Calculated properties

* I2 La2 P1 (space group P-3m1), two-dimensional crystal, 1 layer: optB88-vdW electronic DOS in a window of about ±0.2 eV centered on the Fermi energy 0.361 states/eV per atom
* Al1 C1 In1 Te1 (space group R3m): GGA-PBEsol electronic DOS in a window of about ±0.2 eV centered on the Fermi energy 0.269 states/eV per atom, ⟨v<sub>F</sub>⟩ 7.440 10⁵ m/s
* theta-TaN (space group P-6m2): r2SCAN meta-GGA electronic DOS in a window of about ±0.2 eV centered on the Fermi energy 0.027 states/eV per atom
* Cu1 O1 (space group P4<sub>2</sub>/mmc), (101)-oriented surface, 10.1 Å film: GGA-PBE electronic DOS in a window of about ±0.2 eV centered on the Fermi energy 0.572 states/eV per atom
* Ti4CN (space group Cmmm), (100) surface, 14.1 Å film: r2SCAN meta-GGA electronic DOS in a window of about ±0.2 eV centered on the Fermi energy 0.733 states/eV per atom
* O4 Ta1 W1 (space group Cmmm), (100)-oriented surface, 10.5 Å film: GGA-PBE (remark: doubtful) electronic DOS in a window of about ±0.2 eV centered on the Fermi energy 0.467 states/eV per atom
* PtAl2 (space group I4/mcm), (100) surface, 9.1 Å film: GGA-PBEsol (remark: doubtful) electronic DOS in a window of about ±0.2 eV centered on the Fermi energy 0.442 states/eV per atom
* Al3 Cu1 Ir1 Ni1 (space group P4mm): r2SCAN meta-GGA electronic DOS in a window of about ±0.2 eV centered on the Fermi energy 0.217 states/eV per atom
* Ge1 Si1 W1 (space group C2/m), (001)-oriented surface, 18.3 Å film: GGA-PBE electronic DOS in a window of about ±0.2 eV centered on the Fermi energy 0.374 states/eV per atom
* KIn2Ga2 (space group I4/mmm): DFT-LDA electronic DOS in a window of about ±0.2 eV centered on the Fermi energy 0.275 states/eV per atom
* TiSi, (010) film, about 8 Å thick: GGA-PBE electronic DOS in a window of about ±0.2 eV centered on the Fermi energy 0.839 states/eV per atom
* La1 Y1 (space group P6<sub>3</sub>/mmc), (10-10)-oriented surface, 6.4 Å film: GGA-PBEsol electronic DOS in a window of about ±0.2 eV centered on the Fermi energy 1.578 states/eV per atom
* phi-AgIn2 (space group I4/mcm): PW91 electronic DOS in a window of about ±0.2 eV centered on the Fermi energy 0.412 states/eV per atom
* W (space group Im-3m), (110) surface, 11.2 Å film: rev-vdW-DF2 electronic DOS in a window of about ±0.2 eV centered on the Fermi energy 0.675 states/eV per atom
* Cu3 Ni1 (space group Pm-3m), (111)-oriented surface, 6.1 Å film: AM05 (remark: doubtful) electronic DOS in a window of about ±0.2 eV centered on the Fermi energy 0.444 states/eV per atom
* Te4 Zr5 (space group I4/m), (110)-oriented surface, 7.6 Å film: GGA-PBEsol electronic DOS in a window of about ±0.2 eV centered on the Fermi energy 0.481 states/eV per atom
* Ge1 Si1 Ti1 (space group Imm2), (010)-oriented surface, 5.2 Å film: GGA-PBE electronic DOS in a window of about ±0.2 eV centered on the Fermi energy 0.771 states/eV per atom
* Hf1 Se4 Sn1 (space group P2/m), two-dimensional crystal, 3 layers: GGA-PBE electronic DOS in a window of about ±0.2 eV centered on the Fermi energy 0.228 states/eV per atom
* C2 Ge1 Sn1 (space group R3m), (11-20)-oriented surface, 5.1 Å film: GGA-PBEsol electronic DOS in a window of about ±0.2 eV centered on the Fermi energy 0.272 states/eV per atom
* 1T-CrTe<sub>2</sub> (space group P-3m1), two-dimensional crystal, 2 layers: optB88-vdW electronic DOS in a window of about ±0.2 eV centered on the Fermi energy 0.582 states/eV per atom, spin polarisation in the vicinity of the Fermi level 46.72 %, largest on-site spin moment 2.926 μB
* Ni2AlAs (space group Pmc21): GGA-PBE electronic DOS in a window of about ±0.2 eV centered on the Fermi energy 0.383 states/eV per atom
* Al, (11-20)-cut slab, about 10 Å thick: GGA-PBE electronic DOS in a window of about ±0.2 eV centered on the Fermi energy 0.505 states/eV per atom
* Mo1 Ti1 (space group Cmmm): DFT-LDA electronic DOS in a window of about ±0.2 eV centered on the Fermi energy 1.145 states/eV per atom, ⟨v<sub>F</sub>⟩ 4.643 10⁵ m/s
* Ta3Ge2Si4 (space group C2), (001) surface, 20.0 Å film: GGA-PBE electronic DOS in a window of about ±0.2 eV centered on the Fermi energy 0.561 states/eV per atom